We ran transition-state theory on r²SCAN+rVV10 on bis(acetylacetonato)dicarbonylruthenium adsorbed on a full inhibitor layer of butanethiol (bound by BuSH → C4H9S* + ½ H2; 5.7 per nm²) on bare Ru(0001) slab (surface cell area 1.57 nm², p = 10 Pa) (remark: not checked against measurements; with estimated vibrations) and found that its lg θ_eq for molecular adsorption at 250 °C, with no reactions considered is -9.8.

We ran transition-state theory on HSE06-D3(BJ)//r²SCAN+rVV10 on MoCl5 adsorbed on a full inhibitor layer of trimethoxy(propyl)silane (bound by Si(nPr)(OMe)3 + H* → SiC5H13O2* + CH4O; 2.5 per nm²) on amorphous HfO2 surface bearing 6.7 OH groups per nm² (surface cell area 1.19 nm², p = 10 Pa) (remark: not checked against measurements; its electronic state is in doubt; one patch of a glass that a learned potential made; with estimated vibrations) and found that its lg θ_eq for molecular adsorption at 400 °C, with no reactions considered is -9.2.

We ran transition-state theory on rev-vdW-DF2//r²SCAN+rVV10 on tris(cyclopentadienyl)lanthanum adsorbed on a full inhibitor layer of (dimethylamino)trimethylsilane (bound by SiMe3(NMe2) + H* → SiC3H9* + C2H7N; 2.8 per nm²), less one molecule per cell, on amorphous SiO2 surface bearing 4.1 OH groups per nm² (surface cell area 1.45 nm², p = 10 Pa) (remark: not checked against measurements; one patch of a glass that a learned potential made; the slab has a lower form; with estimated vibrations) and found that its lg θ_eq for molecular adsorption at 250 °C, with no reactions considered is -6.5.

When MoO2Cl2 adsorbed on W(110), with half a layer of O in threefold hollows (2×1) (1.13 nm² cell, gas at 10 Pa) is calculated with transition-state theory on r²SCAN+rVV10 (remark: not checked against measurements; a bond of the adsorbed molecule is much longer than in the gas), the lg θ_eq for molecular adsorption at 250 °C, with no reactions considered is 0.0.

When RuO4 adsorbed on a full inhibitor layer of butanoic acid (bound by nPrCOOH → C4H7O2* + ½ H2; 5.6 per nm²), less one molecule per cell, on clean (100) surface of TiN (surface cell area 1.78 nm², p = 10 Pa) is calculated with transition-state theory on rev-vdW-DF2//r²SCAN+rVV10 (remark: not checked against measurements; with estimated vibrations), the lg θ_eq for molecular adsorption at 250 °C, with no reactions considered is 0.0.